Computed values

Calculations on a Fe interstitial (Fe$_\text{i}$) in c-In$_{2}$O$_{3}$ (defect charge +2, spin magnetic moment 4 μ$_{B}$) with PBEsol (remark: rough, as an atom is too loosely held to be harmonic) yield an on-site force constant of Fe (softest direction) of 12.1 eV/Å², an on-site force constant of Fe (intermediate direction) of 14.5 eV/Å² and an on-site force constant of Fe (stiffest direction) of 14.5 eV/Å².
With r2SCAN, we obtain for a Fe-for-Ga substitution (Fe$_\text{Ga}$) in GaInO$_{4}$Zn [R3m] (ordered approximant, q = +1 defect with 4 unpaired e⁻) an on-site force constant of Fe (softest direction) of 21.9 eV/Å², an on-site force constant of Fe (intermediate direction) of 21.9 eV/Å² and an on-site force constant of Fe (stiffest direction) of 25.4 eV/Å².
Calculations on a Fe interstitial (Fe$_\text{i}$) in m-HfO$_{2}$ (defect charge +3, spin magnetic moment 3 μ$_{B}$) with r2SCAN yield an on-site force constant of Fe (softest direction) of 9.5 eV/Å², an on-site force constant of Fe (intermediate direction) of 36.6 eV/Å² and an on-site force constant of Fe (stiffest direction) of 39.0 eV/Å².
Calculations on Fe on Ga's site in β-Ga2O3 [C2/m] (octahedral Ga site, charge +2, 3 unpaired electrons) with r2SCAN yield an on-site force constant of Fe (softest direction) of 25.6 eV/Å², an on-site force constant of Fe (intermediate direction) of 28.8 eV/Å² and an on-site force constant of Fe (stiffest direction) of 31.0 eV/Å².
With r2SCAN, we obtain for a Fe-for-C substitution (Fe$_\text{C}$) in 4H-CSi (4H host, uncharged defect, Fe shifted off the k-type C site on relaxation, akin to an interstitial next to a vacancy) an on-site force constant of Fe (softest direction) of 13.5 eV/Å², an on-site force constant of Fe (intermediate direction) of 28.5 eV/Å² and an on-site force constant of Fe (stiffest direction) of 28.8 eV/Å².
With HSE06, we obtain for Fe on Sn's site in rutile SnO2 [P42/mnm] (charge +1, 3 unpaired electrons) an on-site force constant of Fe (softest direction) of 17.9 eV/Å², an on-site force constant of Fe (intermediate direction) of 19.9 eV/Å² and an on-site force constant of Fe (stiffest direction) of 27.3 eV/Å².
Calculations on interstitial Fe in beta-Si3N4 [P63/m] (charge +1, 3 unpaired electrons) with r2SCAN yield an on-site force constant of Fe (softest direction) of 3.7 eV/Å², an on-site force constant of Fe (intermediate direction) of 4.0 eV/Å² and an on-site force constant of Fe (stiffest direction) of 4.0 eV/Å².
Calculations on a Fe interstitial (Fe$_\text{i}$) in Si (defect charge +1, spin magnetic moment 3 μ$_{B}$) with HSE06 (remark: its small supercell probably lowers the symmetry; rough, as its electronic state depends on the k-points) yield an on-site force constant of Fe (softest direction) of 4.6 eV/Å², an on-site force constant of Fe (intermediate direction) of 5.5 eV/Å² and an on-site force constant of Fe (stiffest direction) of 7.4 eV/Å².